First-principles data

## a-In–Ga–Zn–O with cation ratio In:Ga:Zn = 1:2:1, In atom (bonded to 5 O; to 6 O without the defect; 2.11 Å from the defect) at an O vacancy (charge 0; the missing O was bonded to 2 In, 1 Ga and 1 Zn; nearest metals Zn at 1.7 Å, In at 2.1 Å, In at 2.1 Å, Ga at 2.5 Å and In at 3.3 Å)
HSE06 on r2SCAN geometries results
remark: such values missed their lab check, which had only other elements; a learned potential made the glass
¹¹⁵In quadrupolar coupling constant C_Q: 212 MHz

## 2H-AlN, vacancy–zirconium defect pair (VAl–ZrAl), charge +1, spin 3/2, about Cs symmetry, nucleus: Al with 4 N at 1.88 to 1.89 Å, 1.89 Å from the atom with the most spin, mean of 2 alike
DD-PBE0 on HSE06 geometries results
remark: the ground state is unsure
quadrupole coupling constant C_Q(²⁷Al): 4.10 MHz
atomic spin population (Voronoi partitioning): 0.004 electrons

## amorphous InGaZnO4 slab bearing 6.9 OH per square nanometer of surface, band of the bend of OH bonded to Ga and In (the higher in wavenumber of 2 such; one mode per cell) at the reacting site after the step O-H* + TiCl4 → O-TiCl3* + HCl, 1.2 nm² supercell
rev-vdW-DF2 results
remark: such values missed their lab check in r2SCAN+rVV10; one small patch, and a learned potential made the glass; the product may have lower forms
harm. freq.: 1003 cm⁻¹

## Ga2O3 (space group C2/m), cleavage on the (-201) plane, β-gallia-type structure, axes b < c < a, β = 104°, cut between atomic planes 1.07 Å apart, with Ga outermost on both sides
r2SCAN results
rigid decohesion energy at an opening of 1.4 Å: 3.718 J m⁻²
rigid decohesion energy at an opening of 1.9 Å: 4.354 J m⁻²
rigid decohesion energy at an opening of 2.6 Å: 4.784 J m⁻²
rigid decohesion energy at an opening of 3.6 Å: 4.982 J m⁻²
energy per unit area to pull the two halves far apart without relaxation: 5.086 J m⁻²

## amorphous InGaO_x (In/Ga = 1/2), Ga atom (neighbours O at 1.82, 1.95, 2.05 and 2.18 Å; H at 1.54 Å; nearest metal Ga at 2.74 Å; 1.54 Å from the defect) at an O vacancy holding one H (charge -1; as H on metal; the missing O was bonded to 1 In and 2 Ga; nearest metals Ga at 1.5 Å, In at 1.6 Å, Ga at 2.3 Å, Ga at 3.3 Å and In at 3.4 Å)
r2SCAN ΔSCF results
remark: not checked against measurements; a learned potential made the glass; metals trap two of the electrons, and in HSE06 such forms are almost never as stable as charge +1; without the cell's charged background, about 0.2 eV higher per unit of positive charge
core-electron binding energy shift ΔCEBE of Ga 2p from the Ga mean in the defect-free film: 0.09 eV

## SiC (space group No. 216), He interstitial at the C-core Lomer dislocation, Burgers vector 1/2⟨110⟩, line along ⟨110⟩, glide plane (001), core structure: 5/7 ring, one defect per 12.3 Å of line
HSE06 on r2SCAN geometries results
remark: the same calculation in r2SCAN missed its lab check in Si; the crystal between the cell's cores is strongly sheared
binding energy to the dislocation in charge state 0 (positive = attractive): 1.43 eV

## gaseous AlClI, name: chloroiodoaluminium
binary-encounter-Bethe (BEB) theory on G0W0 levels//ωB97X-D3(BJ) results
remark: not checked against measurements
electron-impact ionization rate constant (Maxwellian EEDF, T_e = 2 eV): 6e-16 m³/s
electron-impact ionization rate constant (Maxwellian EEDF, T_e = 3 eV): 4.3e-15 m³/s
electron-impact ionization rate constant (Maxwellian EEDF, T_e = 5 eV): 2.4e-14 m³/s
electron-impact ionization rate constant (Maxwellian EEDF, T_e = 10 eV): 1.1e-13 m³/s

## OH⁻-mediated aqueous cleavage, with N(CH3)4⁺, of the Si-Si bond of SiH-Si at a cage corner, in a ten-atom silicon cluster model capped with H mimicking a (111) face, microsolvated by 3 additional H2O, c(preassociated etchant) = 1 mol/L, associative path
ωB97M-V/SMD//B3LYP-D4 results
remark: this method missed its lab check
relative Gibbs energy of the pre-reactive complex (25 °C, separated reactants as zero): 25.6 kJ/mol
ΔG of TS1 for Si-O bond formation at 25 °C with respect to the separate reactants: 49.8 kJ/mol
free energy of intermediate 1 (adduct) at 25 °C with respect to the separated reactants: 20.3 kJ/mol
Gibbs energy of the 2nd intermediate with respect to the infinitely separated reactants at 25 °C (bond ruptured, new group attached to the centre): 21.8 kJ/mol
ΔG(separated reactants → H-transfer TS3) at 25 °C: 45.4 kJ/mol
ΔG(separated reactants → product complex) at 25 °C: -48.8 kJ/mol

## amorphous In-Ga oxide (In:Ga = 1:5), H atom (neighbours Ga at 1.58 Å (which has 3 O); nearest O at 2.62 and 2.67 Å; H at 2.23 Å) at an O vacancy holding two H (charge 0; as two H on metals; the missing O was bonded to 3 Ga; nearest metals Ga at 1.9 Å, Ga at 2.0 Å, Ga at 2.1 Å, Ga at 3.7 Å and Ga at 3.9 Å)
HSE06 on r2SCAN geometries results
remark: such values missed their lab check, which had only other elements; a learned potential made the glass
²H QCC (C_Q): 0.072 MHz
EFG asymmetry parameter η: 0.13

## W on Ga's site with added H near the interface of amorphous Al2O3 on β-Ga2O3(-201), 0.3 Å deep, β-Ga2O3 side of interface 1
r2SCAN results
remark: one site in one model; the passivant doesn't stay bonded at the defect; not checked against measurements
passivation reaction energy (negative if exothermic) exchanging atoms with H2 molecules (Fermi level at mid-gap of β-Ga2O3): -0.38 eV

## the reaction Rh(acac)(CO)2* + O* → Rh(acac)(CO)* + CO2* on Rh(100), acac: acetylacetonate
harmonic transition-state theory on r2SCAN+rVV10//rev-vdW-DF2 results
remark: the same calculation in rev-vdW-DF2 missed its lab check on barriers
log10(k_f/s⁻¹) at 200 °C, per site at unit coverages: -7.0
log10(k_f/s⁻¹) at 300 °C, per site at unit coverages: -3.3
log10(k_f/s⁻¹) at 400 °C, per site at unit coverages: -0.8
log10 of the reverse rate coefficient in s⁻¹ per surface site at 300 °C, for unit coverages of the reacting species: 2.9

## rock-salt MgO, sodium–nitrogen defect pair (NaMg–NO), charge -1, spin 1/2, about C4v symmetry, nucleus: Mg with 5 O at 2.09 to 2.14 Å and 1 N at 2.12 Å, 2.12 Å from the atom with the most spin, mean of 4 alike
DD-PBE0 on HSE06 geometries results
remark: the isotropic part lacks core polarization
isotropic hyperfine constant a(²⁵Mg): 3.58 MHz
²⁵Mg axial hyperfine parameter b (A∥ = a + 2b): -0.20 MHz